Computed values

We ran DFT (PBEsol) on diffusion of As along the Σ11 (113)[1-10] symmetric tilt GB in fcc Ir (remark: the same calculation in r2SCAN missed its lab check) and found that its migration energy of the substitutional arsenic–iridium vacancy complex along [1-10] is 1.85 eV.
We ran ωB97M-V//r2SCAN+rVV10 on the reaction Si2H6(g) → SiH3* + SiH3* (dissociative adsorption; SiH3 goes to the Ga atom and SiH3 to the As atom) at two top atoms that face each other across a trough (bare Ga and bare As) on bare GaAs(110) (1.35 nm² surface cell) (remark: not checked against measurements) and found that its adsorption energy before reaction, E(adsorbed) − E(separated) is -0.68 eV and its E(product) − E(separated reactants) is -0.45 eV.
When an O atom (neighbours Zn at 2.03 Å (which has 4 O), In at 2.06 Å (3 O), In at 2.08 Å (5 O); 5.52 Å from the defect) at an O vacancy holding one H (charge 0; as H on metal; the missing O was bonded to 1 In, 1 Ga and 1 Zn; nearest metals In at 2.1 Å, Zn at 2.1 Å, Ga at 3.0 Å, Ga at 3.5 Å and Zn at 3.7 Å) in low-density non-crystalline InGaZnO<sub>4</sub> (mass density 4.75 g/cm³) is calculated with HSE06 on r2SCAN geometries (remark: not checked against measurements; a learned potential made the glass; this form is never the stable one in HSE06), the A<sub>iso</sub>(¹⁷O) is -65.0 MHz, the ¹⁷O hyperfine principal value (smallest in magnitude) is -43.0 MHz, the intermediate-magnitude principal component of the oxygen-17 hyperfine interaction is -43.0 MHz and the ¹⁷O hyperfine coupling A<sub>zz</sub> (largest-magnitude principal value) is -108 MHz.
We ran transition-state theory on rev-vdW-DF2//r2SCAN+rVV10 on the etch step (*O)Si(OH)3 + H2O(g) + H2O(g) → *OH + H2O(g) + Si(OH)4(g) (H2O breaking the last Si-O back bond, with a second H2O as the proton's relay; once the site has reacted with 2 H2O) on α-quartz SiO2(10-10) with 7.6 vicinal silanols per nm² (1.31 nm² cell) (remark: r2SCAN+rVV10 missed its lab check on barriers; a higher saddle may lie on the way; other bonds change too; the products lie above the transition state) and found that its base-10 logarithm of the first-order rate constant in s⁻¹ for reaction of the adsorbed reactant at 25 °C is -11.7, its base-10 logarithm of the first-order rate constant in s⁻¹ for reaction of the adsorbed reactant at 250 °C is -1.8 and its base-10 logarithm of the first-order rate constant in s⁻¹ for reaction of the adsorbed reactant at 600 °C is 3.5.
We ran a mean-field microkinetic model on RPBE//rev-vdW-DF2 (worse than guessing on published processes) on thermal ALD of TiSi<sub>2</sub> by sequential TiF<sub>4</sub> and then Si<sub>2</sub>H<sub>6</sub> exposures on Si/Ti-terminated C54-type TiSi<sub>2</sub>(131) (axes ordered a < b < c) (doses: 10 Pa for 2 s then 100 Pa for 10 s, with 5 s purges) (remark: this model missed its lab check; some by-products' volatility is assumed; saturation is unsure, as dense layers rebuild the surface) and found that its T<sub>low</sub> of the atomic layer deposition window, scanned from 50 to 400 °C is 375 °C and its maximum deposition temperature within the ALD window, scanned from 50 to 400 °C is 400 °C.
We ran PBEsol on HSE06 geometries on a fluorine substitutional on carbon adjacent to an arsenic substitutional on silicon (FC–AsSi) in 4H-SiC (4H polytype, charge +1, spin 1/2, on the hexagonal site of Si and the quasi-cubic site of C, about C1 symmetry, nucleus: Si with 3 C at 1.86 to 1.88 Å, with the most spin) and found that its net spin within the atom's Voronoi cell is 0.345 electrons.
When iodine-doped ZnTe (F-43m) with a dopant concentration of 5.6×10²⁰ atoms/cm³ (3.12% of the tellurium replaced) (periodic impurity array (q = 0), undoped r2SCAN+rVV10 latt. params., w/o SOC) is calculated with TASK on r2SCAN geometries (remark: not checked against measurements), the calculated host E<sub>g</sub> without dopants is 2.639 eV.
We ran rev-vdW-DF2 on an adlayer of ZrCp on Al-terminated D023-ZrAl3(110) (surface cell area 1.47 nm²) and found that its electron work function at a surface coverage of 0.7 nm⁻² is 4.12 eV, its average net Bader charge on each adsorbate at 0.7 nm^-2 is 0.65 e, its electron work function at a surface coverage of 1.4 nm⁻² is 4.09 eV, its average net Bader charge on each adsorbate at 1.4 nm^-2 is 0.64 e, its electron work function at a surface coverage of 2.0 nm⁻² is 4.04 eV and its average net Bader charge on each adsorbate at 2.0 nm^-2 is 0.61 e.
We ran r2SCAN with semicore states on an In atom (bonded to 6 O at 2.10 to 2.32 Å) in In<sub>2</sub>O<sub>3</sub> (amorphous) (pristine, quenched model 5) (remark: such values missed their lab check, which had only other elements; a learned potential made the glass) and found that its ¹¹⁵In quadrupolar coupling constant C_Q is -147 MHz.
We ran RPBE//r2SCAN+rVV10 on the initially bare amorphous Al<sub>2</sub>O<sub>3</sub> surface at an adsorbed HCl coverage of 14.4 nm⁻² (1.11 nm² surface cell) (remark: a rebuilt layer, which a real surface needn't reach; one patch of a glass that a learned potential made) and found that its vacuum level shift relative to the unmodified surface, referenced to the electrostatic potential deep in the slab is 1.72 eV.
When indium substituting for hafnium near the interface of amorphous HfO<sub>2</sub> on amorphous InGaZn<sub>4</sub>O<sub>7</sub> (6.0 Å deep in the a-HfO<sub>2</sub> layer measured from interface 2, bonded to 6 O) is calculated with TASK (remark: one site in one model; involves a charge at which the stack's own anions bond to each other; the same calculation in HSE06 missed its lab check), the Fermi level above the amorphous InGaZn<sub>4</sub>O<sub>7</sub> VBM at which charge states +1 and -1 have equal formation energy is 0.55 eV.
We ran rev-vdW-DF2 with HSE06 band edges on interstitial B in InAlP2 (P-4m2) (with the pure elements as reservoirs) (remark: a lower state may be missing; not checked against measurements) and found that its defect formation enthalpy with the Fermi energy at midgap is 3.52 eV and its stable charge state q at midgap E<sub>F</sub> is 1 e.
We ran r2SCAN-D4/SMD//B3LYP-D4 on the bond-cleaving attack of HF, accompanied by H<sub>3</sub>PO<sub>4</sub>, on the Si–N bond of the Si3N4 cluster model Si(NH<sub>2</sub>)<sub>3</sub>-N(SiH<sub>3</sub>)<sub>2</sub> in water (extra explicit H2O: 3, etchant: 1 mol/L, preassociated, mechanism: associative) (remark: this method missed its lab check) and found that its ΔG<sub>TS4</sub> relative to the sum of the isolated reactants (Si-F scission, T = 25 °C) is -46.3 kJ mol⁻¹, its ΔG(INT4) vs. separated reactants (adduct, 25 °C) is -53.4 kJ mol⁻¹, its G<sub>rel</sub> of the 5th intermediate (adduct, T = 25 °C, referenced to separated reactants) is -73.6 kJ mol⁻¹, its ΔG(isolated reactants → adduct IM6) at 25 °C is -112.7 kJ mol⁻¹, its TS7 Gibbs energy relative to the reactant asymptote, Si-O bond rupture, 25 °C is -47.6 kJ mol⁻¹ and its free energy of the seventh intermediate, an adduct, with respect to the isolated reactants at 25 °C is -71.9 kJ mol⁻¹.
When Ru(CO) on O-precovered Ru(10-15) (11.8 O/nm²) (surface cell area 1.35 nm²) is calculated with rev-vdW-DF2 (remark: the layer rearranges into a higher form than its reference, and a lower one may exist; the search may have missed a lower arrangement of the layer), the adsorbate net charge from Bader charge analysis is 0.94 e, the ΔΦ<sub>ads</sub> is -0.22 eV and the ω<sub>max</sub> of the adsorbate (harmonic) is 2011 cm⁻¹.
When a bilayer of GaSe-type GaInS2 (S-In-Ga-S from the bottom) on PtSe2 in AbC AbbA stacking (stacking written from the bottom layer up, anion sites capitalized, lattice mismatch fully accommodated by strain) is calculated with rev-vdW-DF2 (remark: not checked against measurements), the electrostatic potential jump from the vacuum below to the vacuum above is 412.6 mV, the rigid-layer shear (C) mode frequency is 16.7 cm⁻¹ and the ω<sub>LBM</sub> (rigid layers) is 24.3 cm⁻¹.
When an O atom (bonded to 3 In; 3.55 Å from the defect) at interstitial H (charge -1; as H on metal; nearest metals In at 1.8 Å, In at 1.8 Å, In at 3.2 Å, In at 3.5 Å and In at 3.6 Å) in amorphous In-Zn oxide (In:Zn = 2:1) is calculated with LAK on r2SCAN geometries (remark: such values missed their lab check; a learned potential made the glass; usually not the lowest form at this charge; includes a lasting rearrangement of the glass), the nuclear quadrupole coupling constant C_Q of ¹⁷O is 5.48 MHz.
When C on O's site next to N on O's site in monoclinic ZrO2 (P21/c) (charge 0, spin 1/2, on the O site with 4 Zr at a mean 2.21 Å and the O site with 3 Zr at a mean 2.09 Å, about C1 symmetry) is calculated with r2SCAN on HSE06 geometries (remark: this charge is never the stable one), the net unpaired spin on all carbon atoms combined is 0.35 electrons, the net unpaired spin on all nitrogen atoms combined is 0.34 electrons, the net unpaired spin on all oxygen atoms combined is 0.12 electrons and the net unpaired spin on all zirconium atoms combined is 0.18 electrons.
We ran ωB97M-V//ωB97X-D3(BJ) on the reactant-side complex (gas-phase ligand exchange, WH<sub>2</sub>Cl<sub>4</sub> + AlH<sub>3</sub> → WH<sub>3</sub>Cl<sub>3</sub> + AlH<sub>2</sub>Cl) (2S+1 = 1) (remark: not checked against measurements) and found that its relative enthalpy ΔH at 298 K (isolated reactants taken as zero) is -108.4 kJ mol⁻¹.
We ran r2SCAN on r2SCAN+rVV10 geometries on a Ga atom (bonded to 3 C, and to N of the surface) of intact adsorbed GaEt3 on pristine AlN(10-10) (areal coverage of 1.08 per square nanometer) (remark: at best metastable, as a reacted form is lower) and found that its ground-state Bader charge of Ga is 1.32 e, its net Bader charge of the core-ionized gallium atom, core-hole charge included is 1.56 e and its increase in the adsorbate's Bader electron population with the core hole (an overestimate of the charge transfer) is 0.25.
When a surface In atom (bonded to 3 As, and to Cl of the adsorbate; 0.3 Å below the adsorbate-free surface's top heavy atom) beside the adsorbed product of the step HfCl4 → HfCl3* + Cl* on pristine InAs(110) (areal coverage of 0.64 per square nanometer) is calculated with r2SCAN on r2SCAN+rVV10 geometries (remark: the product may have lower forms), the ground-state Bader charge of In is 0.99 e and the net Bader charge of the core-ionized indium atom, core-hole charge included is 1.13 e.
When 2H-stacked MoS<sub>2</sub> (P63/mmc) in which ruthenium substitutes for 4.17% of the molybdenum atoms (impurity density 7.7×10²⁰ cm⁻³) (bulk vdW solid, neutral dopant array, undoped-host lattice parameters from r2SCAN+rVV10, site point group mm2, SOC off) is calculated with LAK on r2SCAN+rVV10 geometries (remark: not checked against measurements; another form is close in energy, and other methods may prefer it), the host-core-aligned shift of the conduction band minimum (CBM) with doping is -0.007 eV, the conduction-band-edge spectral weight after doping is 77 % and the atom-projected weight of Ru at the conduction band edge E<sub>C</sub> is 2.3 %.
We ran transition-state theory on HSE06//r2SCAN+rVV10 with r2SCAN+rVV10's prefactor on a single Pd adatom on bare β-Si3N4(0001) (remark: the same calculation in r2SCAN+rVV10 missed its lab check on barriers; the surface is metastable, as it has a lower form) and found that its hopping rate per path in the easiest direction at 25 °C is 2e-21 s⁻¹, its hopping rate per path in the easiest direction at 100 °C is 1.1e-14 s⁻¹, its hopping rate per path in the easiest direction at 250 °C is 5.7e-07 s⁻¹ and its hopping rate per path in the easiest direction at 400 °C is 0.011 s⁻¹.
We ran r2SCAN meta-GGA on an O atom (bonded to 2 In and 1 Ga; 3.80 Å from the defect) at an O vacancy with one H 4.0 Å away (charge -1; as H on metal; the missing O was bonded to 2 In and 2 Zn; the metals nearest to the vacant site are In at 1.3 Å, In at 1.7 Å, In at 2.8 Å, Zn at 3.8 Å and Ga at 3.8 Å) in amorphous In-Ga-Zn oxide (In:Ga:Zn = 3:1:2) (remark: not checked against measurements; a learned potential made the glass; metals trap two of the electrons, and in HSE06 such forms are almost never as stable as charge +1; without the cell's charged background, about 0.2 eV higher per unit of positive charge; with the core hole its sign may differ) and found that its O 1s BE shift (initial state only) vs. mean O BE of the defect-free film is -0.43 eV and its O 1s binding energy shift in the initial-state approximation, relative to the same atom without the defect is -0.45 eV.
When Mg migration by the interstitial mechanism in TaB2 (P6/mmm) is calculated with RPBE on r2SCAN geometries (remark: not checked against measurements), the in-plane migration barrier, (001) plane is 3.22 eV, the upper-bound activation energy for migration in three dimensions is 3.43 eV, the solution energy at the highest saddle point, relative to bulk Mg is 12.61 eV, the ΔE (true interstitial − most stable form, on a host atom's site) is 2.56 eV and the migration barrier for purely interstitial diffusion, without occupying a host lattice site is 0.66 eV.
When a free-standing (001) slab of polar orthorhombic (Pca21) Hf<sub>0.5</sub>Zr<sub>0.5</sub>O<sub>2</sub> with 6 cation layers (c is the polar axis, cation planes alternate between Hf and Zr, added ion pairs (H⁺ on the negative surface, OH⁻ on the positive), 2 per 1×2 cell of 53 Å²) is calculated with PBEsol on r2SCAN+rVV10 geometries (remark: not checked against measurements; rough, as the bare film leaves this phase), the formation energy per pair of surface charges from the clean film and H<sub>2</sub>O (negative when energetically favoured) is -0.961 eV.
We ran r2SCAN on r2SCAN+rVV10 geometries on one He atom in amorphous phase of MgAl<sub>2</sub>O<sub>4</sub> (at one cell's bottleneck, in a ring of 3 Al, 1 Mg and 4 O atoms, centred 1.67 Å from the nearest atom of the undisturbed glass, closest contact He to Al 2.06 Å) (remark: not checked against measurements; a learned potential made the glass) and found that its permeation energy barrier ΔE<sub>perm</sub> (top of the easiest pathway through the glass, with the free gas as zero) is 1.48 eV and its energy barrier for diffusion along the easiest path through the glass (highest point minus lowest-energy site) is 1.24 eV.
We ran r2SCAN+rVV10 on the nonpolar orthorhombic Pbcn polymorph of HfO<sub>2</sub> at cation fractions of 12.5% Sc and 6.25% Mo (stress-free, Hf<sub>26</sub>Sc<sub>4</sub>Mo<sub>2</sub>O<sub>64</sub> SQS supercell, one configuration) and found that its Bader charge of Sc (average) is 2.14 e, its Bader charge of Hf (average) is 2.73 e, its Bader charge of Mo (average) is 2.88 e and its Bader charge of O (average) is -1.33 e.
When a lutetium substitutional on hafnium adjacent to an aluminum substitutional on hafnium (LuHf–AlHf) in monoclinic HfO<sub>2</sub> (P2<sub>1</sub>/c, No. 14) (charge -1, spin 1/2, about C1 symmetry, nucleus: O with 3 Hf at 2.04 to 2.13 Å, 4.92 Å from the atom with the most spin) is calculated with DD-PBE0 on HSE06 geometries (remark: this charge is never the stable one), the ¹⁷O hyperfine coupling (A<sub>xx</sub> + A<sub>yy</sub> + A<sub>zz</sub>)/3 is -2.65 MHz, the electron–nuclear dipolar coupling constant T for ¹⁷O (A∥ = A<sub>iso</sub> + 2T) is -2.32 MHz and the net spin within the atom's Voronoi cell is 0.013 electrons.
We ran r2SCAN+rVV10 on Mg-Ti co-doped wurtzite AlN with 8.33% Mg and 8.33% Ti on the cation sites (biaxially strained (+3%) (0001) film, single Al<sub>40</sub>Mg<sub>4</sub>Ti<sub>4</sub>N<sub>48</sub> SQS, coherent polarization reversal through the layered hexagonal phase) (remark: not checked against measurements) and found that its activation barrier for ferroelectric switching is 121.9 meV per formula unit, its E<sub>reversed</sub> − E<sub>initial</sub> (dopants fixed in place) is 5.1 meV per formula unit and its half the switched polarization along c is 112.7 μC/cm².
When the recoil ejection of SiH from the surface of initially bare Si(111), with adatoms and rest atoms (2×2), then modified (added H: 2.6 per nm²) (1.54 nm² cell, 0 K, initial velocity along the outward normal given to the whole SiH unit, which is anchored by 3 Si-Si bonds and whose Si sits 2.86 Å below the top atom) is calculated with r2SCAN meta-GGA, the ⟨d(Si-Si)⟩ to the surface before the kick is 2.37 Å, the intragroup Si-H bond length before the kick is 1.49 Å and the pre-recoil total Bader charge of the fragment is 0.01 e.
When Si diffusion along the coincidence interface of Cu(111) with Si-terminated 3C-SiC(111) (13:9 surface unit cells, twist angle 13.9°, in-plane strain in SiC of -1.4% and -1.4%) is calculated with r2SCAN meta-GGA (remark: this method missed its lab check; an idealized interface), the energy change on segregation from the lowest-energy site in bulk Cu (negative if energetically favourable) is -0.34 eV.
We ran optB88-vdW//rev-vdW-DF2 on the reaction Rh(acac)(cod)* + O* → Rh(acac)* + cyclo[CH(O)CH2CH2CHCHCH2CH2CH]* on Rh(211) precovered with 7.9 O per nm² (1.78 nm² cell, acac: acetylacetonate, cod: 1,5-cyclooctadiene) (remark: the same calculation in rev-vdW-DF2 missed its lab check on clean surfaces' barriers; the surface itself rearranges; the layer rearranges into a higher form than its reference, and a lower one may exist; the barrier may be too high, as the path starts above the reactants' lowest state; the barrier may be too low, as DFT didn't follow the whole path; a lower path may have been missed; DFT didn't follow the whole path) and found that its activation barrier from reactants adsorbed at infinite separation is 3.26 eV.